{"compound": "Hf2NbC3", "space_group": "P-3m1", "system": "V_Hf^{×} center, 24-atom cell", "method": "TASK", "N(E) within ~0.4 eV of E_F [states/eV per atom]": 0.251}
{"compound": "CoNi2Sn4", "space_group": "R-3m", "system": "Al_Ni center, 25% Al", "method": "DFT (r2SCAN)", "N(E) within ~0.4 eV of E_F [states/eV per atom]": 0.514}
{"compound": "Hf2TiSe3Te3", "space_group": "P3m1", "method": "rMS-RPBEl", "remark": "doubtful", "N(E) within ~0.4 eV of E_F [states/eV per atom]": 0.259}
{"compound": "ScPd14Zn", "space_group": "P4/mmm", "system": "Au_Pd center (site 2 of 5), 7.14% Au", "method": "DFT (LDA)", "N(E) within ~0.4 eV of E_F [states/eV per atom]": 1.008}
{"compound": "ZrRuAu2", "space_group": "P4/mmm", "system": "neutral Ru vacancy, 32-atom cell", "method": "WC", "remark": "doubtful", "N(E) within ~0.4 eV of E_F [states/eV per atom]": 0.457}
{"compound": "PtCu3", "space_group": "Pm-3m", "system": "Cr_Pt center, 1 in 8", "method": "HISS", "N(E) within ~0.4 eV of E_F [states/eV per atom]": 0.208, "spin polarisation near the Fermi level [%]": -4.85, "net μ_spin per cell [μ_B]": 4.994, "largest local magnetic moment (spin contribution) [μ_B]": 4.089}
{"compound": "HfRhNiZn", "space_group": "I-4m2", "system": "Mo_Hf center, 1 in 8", "method": "BLYP", "N(E) within ~0.4 eV of E_F [states/eV per atom]": 0.459}
{"compound": "ordered Mg3In0.5Al0.5", "space_group": "P4/mmm", "system": "Ag_Mg center (next to 2 Al, 2 In and 8 Mg), 4.17% Ag", "method": "rMS-RPBEl", "N(E) within ~0.4 eV of E_F [states/eV per atom]": 0.397}